Crystal; Symmetry; Theory; Remark; net magnetization [μ_B/atom]
NaBC5; Pm, #6; r2SCAN; -; 0.00
Li10Ca3O5(BO3)2; C2/m, #12; r2SCAN; -; 0.00
cesium thallium cadmium chloride CsTlCd2Cl6; P-6m2, #187; r2SCAN; -; 0.00
sodium calcium copper oxide Na2Ca2Cu5O10; C2/m, #12; r2SCAN; -; 0.05
RbBa2ThAs3; Cc; r²SCAN+rVV10; -; 0.00
intermetallic Li3Hg; I4/mmm, #139; r2SCAN; -; 0.00
Fe2HfN3; R3m; r2SCAN; -; 0.00
lithium copper titanium bromide LiCuTiBr6; P1, #1; HSEsol; -; 0.00
cesium potassium copper fluoride Cs2KCuF6; Fm-3m, #225; r2SCAN; -; 0.00
CaSnO3; Pnma; r²SCANh; -; 0.00
cesium lithium lutetium antimonide Cs2LiLuSb2; P-4m2, #115; r2SCAN; -; 0.00
iron oxide Fe4O5; I4/m, #87; r²SCAN+U; -; 0.00
L10 NiCu; P4/mmm, #123; r2SCAN; -; 0.18
TlGaO2; Ima2; r2SCAN; -; 0.00
CsPaF6; P-31c; r2SCAN; -; 0.00
silver molybdenum fluoride AgMoF8; P21, #4; r²SCAN+U; -; 0.00
V5Ge2Si; I4/mcm; r2SCAN; -; 0.00
KCuMnF6; C2/c; r2SCAN; the magnetic order is undecided; 0.00
Li4Fe5MoO10; P1; r2SCAN; -; 0.00
niobium molybdenum oxide NbMo3O11; Cm, #8; r2SCAN; -; 0.00
lithium cobalt oxide Li11Co6O18; Fdd2, #43; r²SCAN+U; -; 0.00
CsFe2(PO4)2; I-42m; r2SCAN; -; 0.00
calcium mercury oxide CaHgO2; R-3m, #166; r2SCAN; -; 0.00
cesium chromium oxide CsCrO2; R-3m, #166; r²SCAN+U; the magnetic order is undecided; 0.75